Computed values

compound	symmetry	theory	result
Y$_2$Mo$_2$O$_7$	I4$_1$/a	r²SCAN+U	number of 4d electrons per yttrium atom in filled states 1.1; DOS-weighted average of E − E$_{VBM}$ over occupied Y 4d states -4.50 eV; number of 4d electrons per molybdenum atom in filled states 3.7; DOS-weighted average of E − E$_{VBM}$ over occupied Mo 4d states -3.96 eV; number of 2p electrons per oxygen atom in filled states 4.9; DOS-weighted average of E − E$_{VBM}$ over occupied O 2p states -4.03 eV
NbV5Ru4	P4/mmm	DFT (r2SCAN)	number of 4d electrons per niobium atom in filled states 4.4; occupied Nb 4d band centre relative to E$_F$ -2.24 eV; number of 3d electrons per vanadium atom in filled states 3.8; occupied V 3d band centre relative to E$_F$ -2.43 eV; number of 4d electrons per ruthenium atom in filled states 7.3; occupied Ru 4d band centre relative to E$_F$ -3.48 eV
Tl$_2$U$_3$NpO$_{12}$	R-3m	r²SCAN+U	number of 5f electrons per uranium atom in filled states 2.4; DOS-weighted average of E − E$_{VBM}$ over occupied U 5f states -2.66 eV; number of 6d electrons per neptunium atom in filled states 1.3; DOS-weighted average of E − E$_{VBM}$ over occupied Np 6d states -3.72 eV; number of 5f electrons per neptunium atom in filled states 3.7; DOS-weighted average of E − E$_{VBM}$ over occupied Np 5f states -0.74 eV
Tl$_4$PbU$_3$O$_{12}$	Im-3m	DFT (r2SCAN)	number of 2p electrons per oxygen atom in filled states 4.6; DOS-weighted average of E − E$_{VBM}$ over occupied O 2p states -2.37 eV
Fe$_4$Pd$_5$Ag	P4/mmm	DFT (r2SCAN)	number of 3d electrons per iron atom in filled states 6.5; occupied Fe 3d band centre relative to E$_F$ -3.30 eV; number of 4d electrons per palladium atom in filled states 9.4; occupied Pd 4d band centre relative to E$_F$ -3.29 eV; number of 4d electrons per silver atom in filled states 9.8; occupied Ag 4d band centre relative to E$_F$ -4.59 eV
HfPdPt6	P4/mmm	DFT (r2SCAN)	number of 5d electrons per hafnium atom in filled states 2.9; occupied Hf 5d band centre relative to E$_F$ -3.78 eV; number of 4d electrons per palladium atom in filled states 9.3; occupied Pd 4d band centre relative to E$_F$ -2.49 eV; number of 5d electrons per platinum atom in filled states 8.9; occupied Pt 5d band centre relative to E$_F$ -3.41 eV
Mg$_{30}$NiFeO$_{32}$	P4/mmm	r²SCAN+U	number of 3d electrons per nickel atom in filled states 8.2; DOS-weighted average of E − E$_{VBM}$ over occupied Ni 3d states -3.98 eV; number of 3d electrons per iron atom in filled states 6.2; DOS-weighted average of E − E$_{VBM}$ over occupied Fe 3d states -3.37 eV; number of 2p electrons per oxygen atom in filled states 5.5; DOS-weighted average of E − E$_{VBM}$ over occupied O 2p states -3.84 eV
CuAu6In3	R-3	DFT (r2SCAN)	number of 5p electrons per indium atom in filled states 2.3; occupied In 5p band centre relative to E$_F$ -3.92 eV
C$_2$H$_3$KN$_4$O$_4$	P2$_1$/c	r²SCAN+rVV10	number of 2p electrons per nitrogen atom in filled states 3.0; DOS-weighted average of E − E$_{VBM}$ over occupied N 2p states -5.30 eV; number of 1s electrons per hydrogen atom in filled states 0.5; DOS-weighted average of E − E$_{VBM}$ over occupied H 1s states -7.26 eV
Gd3Ni2Hg2	Cmmm	DFT (r2SCAN)	number of 5d electrons per gadolinium atom in filled states 2.4; occupied Gd 5d band centre relative to E$_F$ -2.11 eV; number of 4f electrons per gadolinium atom in filled states 7.1; occupied Gd 4f band centre relative to E$_F$ -5.42 eV; number of 3d electrons per nickel atom in filled states 8.9; occupied Ni 3d band centre relative to E$_F$ -1.91 eV
SmCoGe2	Cmcm	DFT (r2SCAN)	number of 4p electrons per germanium atom in filled states 2.8; occupied Ge 4p band centre relative to E$_F$ -3.28 eV
C$_{10}$H$_8$CdN$_6$S$_2$	Cmce	r²SCAN+rVV10	number of 4d electrons per cadmium atom in filled states 9.9; DOS-weighted average of E − E$_{VBM}$ over occupied Cd 4d states -7.03 eV; number of 2p electrons per carbon atom in filled states 2.3; DOS-weighted average of E − E$_{VBM}$ over occupied C 2p states -5.27 eV; number of 2p electrons per nitrogen atom in filled states 3.4; DOS-weighted average of E − E$_{VBM}$ over occupied N 2p states -4.04 eV